DFT results

Formula, Space group, System, Theory, Result
L12 Pt3Ag, Pm-3m, "[001] axis strained by +1.6%, remaining dimensions unchanged", PET-OMat-S (machine-learned potential), lowest optical phonon frequency at Γ (imaginary shown as negative) 104.4 1/cm
AgFeSb, P4/nmm, -, PET-OMat-S (machine-learned potential), lowest optical phonon frequency at Γ (imaginary shown as negative) 59.76 1/cm
Zr4PdAg, Cmmm, -, SevenNet-l3i5 (machine-learned potential), lowest optical phonon frequency at Γ (imaginary shown as negative) 54.62 1/cm
RbSe3Br, R3m, -, PBEsol, lowest optical phonon frequency at Γ (imaginary shown as negative) -38.76 1/cm
rhombohedral ScZn3GaSe6, R3m, -, rVV10, lowest optical phonon frequency at Γ (imaginary shown as negative) 24.01 1/cm
trigonal ordered ZnSe0.5Te0.5, P3m1, -, Stillinger-Weber (force field), lowest optical phonon frequency at Γ (imaginary shown as negative) 76.24 1/cm
Ta4Nb3, P6/mmm, -2.4% biaxial strain in the (0001) plane, PBEsol, lowest optical phonon frequency at Γ (imaginary shown as negative) 88.29 1/cm
K2NaI2Br, Immm, -, PBEsol, lowest optical phonon frequency at Γ (imaginary shown as negative) -59.24 1/cm; average high-frequency dielectric constant 2.965; mean long-wavelength refractive index 1.722
orthorhombic ZrMoS4, Pmmn, "[100] axis strained by +3.6%, remaining dimensions unchanged", r²SCAN+D3(BJ), lowest optical phonon frequency at Γ (imaginary shown as negative) 25.75 1/cm
rhombohedral Y2Ga2AlN5, R-3m, with the lattice vectors of Y2Sc2AlN5, HSE06, lowest optical phonon frequency at Γ (imaginary shown as negative) -234.2 1/cm
rhombohedral fluorine, R-3m, at a pressure of 1.5 GPa, r²SCAN+D3(BJ), lowest optical phonon frequency at Γ (imaginary shown as negative) -29.19 1/cm
Cu2ZnSiS2Se2, Fmm2, -3% biaxial strain in the (001) plane, r²SCAN, lowest optical phonon frequency at Γ (imaginary shown as negative) 72.01 1/cm